Calculated properties

1. ordered Hg0.6Zn0.4Te (space group Cm): r2SCAN0 theoretical widest band gap in the vicinity of the Fermi level 1.462 eV, theoretical energy of the lowest unoccupied state relative to the highest occupied state 1.462 eV
2. rock salt PbPo (001), slab thickness = 13.1 Å: LAK (remark: doubtful: it includes the strain energy of another functional's geometry) specific surface energy 0.12 J/m^2